First-principles data

Calculations on N on O's site in amorphous Ga2O3 (at an O site originally bonded to Ga at 1.86 Å, Ga at 1.86 Å, Ga at 1.91 Å) with HISS (remark: a learned potential made the glass; not checked against measurements, and a related check on crystals missed; one site in one model; includes a lasting rearrangement of the glass) yield a trap depth Ec − Et (+/-) of 1.66 eV and a trap level Et − Ev (+/-) of 3.07 eV. Calculations on the band of the antisymmetric As-H stretch of AsH2 bonded to Si (one mode per cell) at the reacting site after the step AsH3(g) → AsH2* + H* (at the two atoms of one dimer (bare Si and bare Si)) on clean Si0.5Ge0.5(001)-2×1 (in-plane cell area of 2.5 nm²) with DFT-PBEsol (remark: not checked against measurements; the product may have lower forms; rough, from few k-points) yield an in-plane infrared intensity Ix + Iy per cell of 64 km/mol. With transition-state theory on ωB97M-V//r2SCAN+rVV10, we obtain for the reaction [C4H9O3P]H* + Hf(MeCp)2Me(OMe) → [C4H9O3P]Hf(MeCp)2(OMe)* + CH4 (Hf(MeCp)2Me(OMe) = methoxo(methyl)bis(methylcyclopentadienyl)hafnium) at a full inhibitor layer of butylphosphonic acid (bound by BuPO3H2 + OH* → PC4H10O3* + H2O; 3.4 per nm²), less one molecule per cell, on OH-terminated amorphous SiO2 (4.1 OH nm⁻²) (at a gas pressure of 10 Pa, in a 1.45 nm² simulation cell) (remark: not checked against measurements; from a constrained structure, not a true saddle; one patch of a glass that a learned potential made; the slab has a lower form; the true top may be higher; with estimated vibrations) an Arrhenius activation energy referenced to the adsorbed state at 250 °C of 0.48 eV, a base-10 logarithm of the unimolecular rate constant from the adsorbed state in s⁻¹ at 250 °C of 6.5, a log10(k_−1/s⁻¹) for the reverse step at 250 °C of -7.1 and a log10 of the reactive sticking coefficient at 250 °C of -3.7. Calculations on SiH2I2 adsorbed on OH-terminated amorphous InGaZnO4 (6.9 OH nm⁻²) (coverage 0.86 per nm², reacted: split into SiH2 (on O), I (on Zn) and I (on In), 2 I-Si bonds opened) with ωB97M-V//r2SCAN+rVV10 (remark: not checked against measurements; one small patch, and a learned potential made the glass; the surface is metastable, as it has a lower form; other products may be lower) yield an E_ads for reactive adsorption from the gas phase (negative if exothermic) of -3.73 eV. With harmonic transition-state theory on RPBE//rev-vdW-DF2, we obtain for the reaction SiCl3OH* → SiCl3* + OH* on Si-terminated tetragonal WSi2(112) (remark: the saddle is mainly another motion than the bond's breaking) a log10 of the reverse rate constant in s⁻¹ at 300 °C, per site at unit coverages of -4.4 and a log10 γ at 300 °C, γ = reaction probability per gas-surface collision of -13.4. With r2SCAN + T-matrix and Boltzmann transport, we obtain for a platinum-for-indium substitution (Pt_{In}) in ZB InP (defects of charge -1 at 1 × 10²⁰ cm⁻³, no scattering by free electrons or holes) (remark: this method missed its lab check on dopants that give free carriers; the defect's scattering is probably a little low; rough, as its electronic state depends on the k-points) an average phonon-defect scattering rate at 0.5 THz of 0.13 ns⁻¹, an average phonon-defect scattering rate at 1 THz of 4.5 ns⁻¹, an average phonon-defect scattering rate at 1.5 THz of 78 ns⁻¹, an average phonon-defect scattering rate at 2 THz of 56 ns⁻¹ and an average phonon-defect scattering rate at 3 THz of 39 ns⁻¹. Calculations on a single cobalt adatom on cobalt (0001) with ruthenium on a quarter of the top-layer lattice sites with r2SCAN+rVV10 (remark: not checked against measurements; the added element's arrangement is assumed) yield a lowest hopping diffusion barrier of 0.359 eV. With r2SCAN+rVV10//rev-vdW-DF2, we obtain for Ir(CH2CHCH2)2(CH2CHCH)* dissociation into Ir(CH2CHCH2)2* and CH2CHCH* on Ir(211) (remark: this method puts whole depositions too far uphill) a reaction energy E_rxn, non-interacting separate adsorbates of -0.81 eV. With PBE0-D3(BJ), we obtain for gaseous Ag(mmp) (mmp: 1-methoxy-2-methyl-2-propoxo) a shortest Ag–O bond distance between the central atom and a ligand of 2.066 Å, a longest Ag-O bond length, centre to ligand of 2.571 Å, an intrinsic atomic orbital partial charge on the central silver of 0.64 e and a Bader partial charge on the Ag centre of 0.60 e. With LAK on r2SCAN geometries, we obtain for an O atom (bonded to 3 In at 2.04 to 2.25 Å) in amorphous oxide of In and Ga in the atomic ratio 3:1 (quenched structure 4, no defects) (remark: such values missed their lab check; a learned potential made the glass) a ¹⁷O NMR quadrupolar coupling parameter C_Q of 5.23 MHz. With DFT-PBEsol, we obtain for H at the Σ13 (510)[001] symmetric tilt grain boundary in fcc Cu (1 solute atom per 0.98 nm²) (remark: only its sign in r2SCAN was checked against measurements) a Rice-Wang change in work of separation per solute atom, solute left in its as-cleaved position (negative if embrittling) of -0.33 eV. With DFT-PBEsol, we obtain for Al (Fm-3m, #225) ((001)[100] shear loading, all other σij = 0) a true stress in shear at 1.4% strain of 0.52 GPa, a true stress in shear at 3.5% strain of 1.27 GPa, a true stress in shear at 7% strain of 2.52 GPa, a true stress in shear at 10.5% strain of 3.62 GPa, a true stress in shear at 14% strain of 4.36 GPa and a true stress in shear at 15.8% strain of 4.56 GPa. With ωB97M-V//ωB97X-D3(BJ), we obtain for gaseous FeF(CO) (name: carbonylfluoroiron) (remark: not checked against measurements; not a one-electron transition, so may not be a spectrum's first strong band) a first vertical ionization energy of 8.69 eV. Calculations on the vapor-phase conversion of WF6 and Al(CH3)2Cl into WClF5 and Al(CH3)2F by exchange of ligands with r2SCAN-D4//ωB97X-D3(BJ) (remark: not checked against measurements) yield an enthalpy of the singlet transition state for step 1 of 2 relative to the separated reactants at 298 K of -3.5 kJ mol⁻¹. Calculations on hydrolysis of the In–P bond in the InP cluster model InCl2(H2O)-PH2 by H2O in aqueous solution (hydrolysis pathway, in pure water, 3 extra water molecules treated explicitly) with LC-ωPBE-D3(BJ)/SMD//B3LYP-D4 (remark: this method missed its lab check; the metal has fewer neighbors than in many solids, so may react far more easily than its film; the metal may hold too few waters; ωB97M-V's barriers on metals are below measured ones) yield a maximum Gibbs energy rise from the reactants or any minimum to a later transition state at 25 °C of 65.6 kJ mol⁻¹ and a log10 k (Eyring, per bond, k in s⁻¹, 25 °C, pure water) of 1.3. With scalar-relativistic r2SCAN, we obtain for an isolated pair of neutral C and Ca atoms (lowest electronic state found, positive if the Ca end is positive) a dipole moment at a separation of 1.4 Å of 6.68 D, a dipole moment at a separation of 1.5 Å of 7.10 D, a dipole moment at a separation of 1.6 Å of 7.57 D, a dipole moment at a separation of 1.8 Å of 7.07 D and a dipole moment at a separation of 2 Å of 2.22 D. With rev-vdW-DF2//r2SCAN+rVV10, we obtain for a full inhibitor layer of imidazole (bound by imidazole → C3H3N2* + H*, opening a bond of the surface) on amorphous Si3N4 film surface with NH2 and NH site densities of 4.3 and 4.3 nm⁻², respectively (lateral cell area 1.16 nm², 1.7 molecules per square nanometre) (remark: r2SCAN+rVV10 missed its lab check on layers' densities and losses; one more molecule would fit; one patch of a glass that a learned potential made; sensitive to the site; the slab has a lower form; this layer may not form) an average energy change of the reaction per molecule of -1.16 eV and a re-adsorption reaction energy of the least strongly bound molecule of -1.16 eV. Calculations on gas-phase negative ion formation via e⁻ + C5F10O → CF3C(O)C(CF3)2 + F⁻ (parent molecule: perfluoro(3-methyl-2-butanone)) with r2SCAN-D4//ωB97X-D3(BJ) (remark: not checked against measurements) yield a thermochemical threshold at 0 K of 0.93 eV. With PBE0-D3(BJ)//ωB97X-D3(BJ), we obtain for the gas-phase dissociative ionization e⁻ + SnMe3(NHMe) → SnMe3 + NHMe⁺ (rearranged) + 2 e⁻ (remark: not checked against measurements) a thermochemical threshold at 0 K of 8.92 eV. With PBEsol (partly with r2SCAN force constants) + T-matrix and Boltzmann transport, we obtain for a vanadium-for-magnesium substitution in rock-salt MgO (defect conc. 1E20/cm³, zero charge, 3 unpaired e⁻) (remark: the same calculation in r2SCAN missed its lab check; leaves out scattering by the defect's spin or reorientation) a κ_lat(200 K) of 75.4 W m-1 K-1, a κ_lat(400 K) of 35.8 W m-1 K-1 and a κ_lat(600 K) of 22.7 W m-1 K-1. Calculations on an In atom (bonded to 6 O; 3.17 Å from the defect) at an O vacancy holding two H (charge +2; as one H on metal and a hydroxyl; the missing O was bonded to 2 In and 1 Zn; nearest metals In at 2.0 Å, In at 2.1 Å, Zn at 2.3 Å, In at 3.2 Å and Zn at 3.3 Å) in amorphous In-Ga-Zn-O (In:Ga:Zn = 5:1:3) with HSE06 on r2SCAN geometries (remark: such values missed their lab check, which had only other elements; a learned potential made the glass) yield a QCC C_Q for In-115 of 106 MHz. With DD-PBE0 on HSE06 geometries, we obtain for Fe on Si's site in 4H-SiC (P63mc) (4H polytype, charge +2, spin 1, on the hexagonal site of Si, about C3v symmetry, nucleus: Si with 4 C at 1.88 to 1.89 Å, 5.33 Å from the atom with the most spin, mean of 9 alike) (remark: may be spin-contaminated; the isotropic part lacks core polarization) a ²⁹Si a_iso of -1.17 MHz and a silicon-29 dipolar hyperfine coupling constant (A∥ − A_iso)/2 of -0.13 MHz. With DFT-r2SCAN, we obtain for an O atom (bonded to 3 In and 1 Ga; 2.95 Å from the defect) at an O vacancy (charge +2; the missing O was bonded to 2 In and 1 Ga; nearest metals Ga at 1.8 Å, In at 2.5 Å, In at 2.6 Å, In at 2.9 Å and In at 3.4 Å) in amorphous oxide of In and Ga in the atomic ratio 2:1 (remark: not checked against measurements; a learned potential made the glass; includes a lasting rearrangement of the glass; without the cell's charged background, about 0.2 eV higher per unit of positive charge; with the core hole its sign may differ) an initial-state O 1s binding energy relative to the average for oxygen in the defect-free film of 0.45 eV and an O 1s binding energy shift without final-state effects, relative to the same atom in the absence of the defect of 0.12 eV. With rev-vdW-DF2, we obtain for Al_6 on 2D hexagonal BN (monolayer) (lowest-energy geometry found, no chemical reaction with the support) (remark: the same calculation in r2SCAN+rVV10 missed its lab check) a binding energy per atom relative to isolated adatoms (positive = bound) of 1.68 eV, a detachment energy of one atom to an isolated adatom of 2.55 eV, an energy per metal atom referenced to the bulk phase of the metal of 1.35 eV, a cluster binding energy per atom with respect to atoms in vacuum (> 0 if bound) of 2.00 eV, a fragmentation energy, N → 4 + 2 atoms, both fragments adsorbed of 3.48 eV and a fragmentation energy, N → 3 + 3 atoms, both fragments adsorbed of 3.59 eV.